AlCu$_2$Sr in P6$_3$/mmc was studied in PBEsol, where its bulk modulus equals 58 GPa.

A (001)-oriented surface of IrRhSe$_3$ in P2$_1$/c was studied in r2SCAN+rVV10, where its surface energy equals 1.0 J/m2.

CuLiRh$_2$Sn$_2$Zr$_2$ in R3m (temperature: 600, bands: hse06, carriers: holes, doping: 19) was studied in strained cells' levels (r2SCAN, without spin-orbit coupling), where its holes' deformation potential equals 1.3 eV.

Within AMSET without the carriers' screening of phonons (r2SCAN's bands fitted to HSE06's, with spin-orbit coupling), HfRu$_2$Si in Fm$\bar{3}$m (temperature: 900, bands: hse06, carriers: electrons, doping: 19) is found to have a mobility of electrons at 900 K by AMSET of 14 cm²/(V s), a mobility of electrons at 900 K by AMSET along the second-best axis of 14 cm²/(V s), a share of polar phonons in the pure crystal's scattering of electrons at 900 K of 82 %, a rate at which polar phonons scatter electrons in the pure crystal at 900 K of 112.3 per ps, a mobility with 10¹⁹ electrons per cm³ at 900 K by AMSET of 13 cm²/(V s) and a conductivity with 10¹⁹ electrons per cm³ at 900 K by AMSET of 23 S/cm.

Within HSE06, with r2SCAN's spin-orbit correction, As$_4$CdGe$_2$Mg in I$\bar{4}$ (wavelength: 670, thickness: 2500, diameter: 30, bias: 5, gap: HSE06, bands: semilocal) is found to have a computed band gap in the photodiode of 1.06 eV.

Within r2SCAN, for the best-conducting or the mean polarisation, Be12SiB6 in P1 is found to have an energy of the lowest plasmon for the best-conducting or the mean polarisation of 2.22 eV.

The (310) surface of Lu3O4F in C2/c was studied in r2SCAN (remark: perhaps lowered by a distortion), where its surface energy equals 0.8 J/m2.

Within HSE06, As$_2$MgZn$_2$ in Ibca is found to have a computed band gap of 0.6 eV.